When a neutral Na vacancy (site 2 of 2) in Na2ZnBr4 (space group Pnma) (28-atom cell, from the pure elements) is calculated with DFT-PBEsol, the formation energy is 4.4 eV.